{"formula": "GaAs0.125P0.625Sb0.25/Ge interface, (110) orientation, at the in-plane lattice constant of Ge", "xc": "HSE06 + spin-orbit coupling", "VBO (GaAs0.125P0.625Sb0.25 relative to Ge) [eV]": -0.482, "calculated Eg(GaAs0.125P0.625Sb0.25) [eV]": 1.551, "calculated Eg(Ge) [eV]": 0.716}
{"formula": "TaC in contact with Si(001)", "xc": "r²SCAN", "energy per unit interface area [J m⁻²]": 1.29}
{"formula": "I-42d AgInS2(101) on P63/mmc MoSe2(0001)", "xc": "r2SCAN+rVV10", "work of interfacial separation [J m⁻²]": 0.27, "shortest nearest-neighbor distance across the interface [Å]": 3.09, "interface dipole (ID) [eV]": 0.21}
{"formula": "MgO(100) [Fm-3m]/MgSe(100) [Fm-3m] stack", "xc": "r2SCAN+rVV10 with HSE06 band edges", "VBO (MgO relative to MgSe) [eV]": -1.57, "CBO (MgO relative to MgSe) [eV]": 2.58}
{"formula": "HfZrO4(001) [P-1] [baddeleyite (001)] on a Bi2GeTe4(0001) [R-3m] substrate", "xc": "r2SCAN+rVV10", "work of interfacial separation [J m⁻²]": 0.35, "shortest nearest-neighbor distance across the interface [Å]": 3.04, "interface dipole (ID) [eV]": 0.28}
{"formula": "CdSnAs2(100) [I-42d]/GaSb(100) [F-43m] stack, coincidence cell 2", "xc": "r2SCAN+rVV10 with dielectric-dependent hybrid r2SCAN band edges", "remark": "not checked against measurements", "VBO (CdSnAs2 relative to GaSb) [eV]": -0.44, "CBO (CdSnAs2 relative to GaSb) [eV]": -0.83}
{"formula": "Ni(001)/AlF3(11−20) (rhombohedral trifluoride structure)", "xc": "r2SCAN+rVV10", "remark": "this method failed a lab check: a work of adhesion's change between two substrates", "work of separation (WoS) [J m⁻²]": 0.50, "work of adhesion (capped at twice the metal surface energy) [J m⁻²]": 0.50, "wetting angle θ [deg]": 146}
{"formula": "P63/mcm Hf5Ge3(10-10) on P21/c Ca3WO6(010)", "xc": "r2SCAN+rVV10", "remark": "this method failed a lab check: work of separation", "work of interfacial separation [J m⁻²]": 2.94}
{"formula": "NbPt2 in contact with ZnO(10-10)", "xc": "r²SCAN", "energy per unit interface area [J m⁻²]": 1.30}
{"formula": "a-ZrO2 with a largely disordered TcZr overlayer, with 7 interfacial O atoms per nm²", "xc": "r²SCAN", "remark": "a learned potential made the glass; this method failed its lab check", "Φm,eff [eV]": 3.567}
{"formula": "YS in contact with β-Ga2O3(001)", "xc": "r²SCAN", "energy per unit interface area [J m⁻²]": -2.72}
{"formula": "crystalline Sc on amorphous ZrO2 with 2 O/nm² between them", "xc": "r²SCAN", "remark": "a learned potential made the glass", "work function of the metal surface exposed by separating the interface [eV]": 3.332, "W_sep (unrelaxed) [J m⁻²]": 5.073}
{"formula": "MgTe2O5(001) [Pbcn]/SrSiO3(11-1) [C2/c] stack", "xc": "r2SCAN+rVV10 with HSE06 band edges", "VBO (MgTe2O5 relative to SrSiO3) [eV]": 2.49, "CBO (MgTe2O5 relative to SrSiO3) [eV]": -0.70}
{"formula": "Rh(001) on TiO2-ended SrTiO3(001) (cubic perovskite structure)", "xc": "r2SCAN+rVV10", "remark": "this method failed a lab check: a work of adhesion's change between two substrates", "work of separation (WoS) [J m⁻²]": 1.79, "work of adhesion (capped at twice the metal surface energy) [J m⁻²]": 1.79, "wetting angle θ [deg]": 115}
{"formula": "Ir3Ti on amorphous ZrO2", "xc": "r²SCAN", "remark": "a learned potential made the glass; this method failed a lab check: effective work function on HfO₂", "Φm,eff [eV]": 4.617}
{"formula": "TiAlN2(110) [P4/mmm] [rock salt (100)] on top of BeO(10-10) [P63mc]", "xc": "r2SCAN+rVV10 with HSE06 band edges", "remark": "this method failed a lab check: a barrier's change between two metals on one substrate", "Schottky barrier height for electrons [eV]": 3.92, "Schottky barrier height for holes [eV]": 5.68}